Calculated properties

MoWS4, sheet by DFT (PBE) => electron affinity 3.99 eV
WMoSe4, two-dimensional (2D) nanosheet by HSEsol => electron affinity 3.55 eV
PbSe, two-dimensional (2D) nanosheet by PW91 => electron affinity 3.27 eV
Sn3GeTe4, two-dimensional (2D) nanosheet by DFT (PBE) (remark: doubtful) => electron affinity 3.71 eV
MnPO3, two-dimensional (2D) nanosheet by DFT (PBEsol) (remark: not the ground state) => electron affinity 5.30 eV
PbBrI, sheet by DFT (r2SCAN) (remark: doubtful) => electron affinity 3.97 eV
AgCrP2Se6, sheet, +3.6% uniaxial strain in its plane, at right angles to a shortest lattice vector by DFT (r2SCAN) => electron affinity 4.56 eV
BiSbSeTe2, two-dimensional (2D) nanosheet by HSE06@PBE => electron affinity 4.16 eV
ZrSe3, two-dimensional (2D) nanosheet by optB86b-vdW => electron affinity 5.07 eV
WSeTe, two-dimensional (2D) nanosheet by WC (remark: doubtful) => electron affinity 3.85 eV
NbReS4, two-dimensional (2D) nanosheet by DFT-LDA => electron affinity 4.77 eV
GeTe, two-dimensional (2D) nanosheet, both in-plane lattice constants changed by -1% by DFT (PBEsol) => electron affinity 3.49 eV
Zn2PBr, two-dimensional (2D) nanosheet by HSE06@PBE (remark: doubtful) => electron affinity 3.60 eV
Cu2MoS4, sheet by DFT (PBE) => electron affinity 4.41 eV
HfTiS4, two-dimensional (2D) nanosheet by hybrid DFT (HSE06) => electron affinity 5.32 eV
MoSSe, two-dimensional (2D) nanosheet by DFT (r2SCAN) (remark: doubtful) => electron affinity 4.43 eV